According to r²SCAN, cubic Ru2Y (space group Fd-3m, No. 227) has a bulk modulus of 176 GPa.

According to r²SCAN, orthorhombic Cs2Te3 (space group Cmc21, No. 36) has a bulk modulus of 11 GPa.